Simulation summary

## a-InGaZnO₄, Zn atom (bonded to 5 O; to 4 O without the defect; 2.81 Å from the defect) at an O vacancy holding two H (charge +2; as one H on metal and a hydroxyl; the missing O was bonded to 3 In and 1 Zn; nearest metals In at 2.0 Å, In at 2.3 Å, In at 2.4 Å, Zn at 2.4 Å and Zn at 3.0 Å)
r2SCAN results
remark: such values missed their lab check; a learned potential made the glass
quadrupole coupling C_Q of ⁶⁷Zn: 30.3 MHz
field-gradient asymmetry η: 0.59